## Zr6TaN7 (#148)
anisotropic Eliashberg theory in r2SCAN results
anisotropic Eliashberg T_c (r2SCAN): 18.0 K

## Li3MgSi4 (#5)
anisotropic Eliashberg theory in r2SCAN results
anisotropic Eliashberg T_c (r2SCAN): 4.0 K

## CaYAl6 (P4/mmm)
anisotropic Eliashberg theory in r2SCAN results
anisotropic Eliashberg T_c (r2SCAN): 0.1 K

## Ti4ZnB4 (Immm)
anisotropic Eliashberg theory in r2SCAN results
anisotropic Eliashberg T_c (r2SCAN): 0.0 K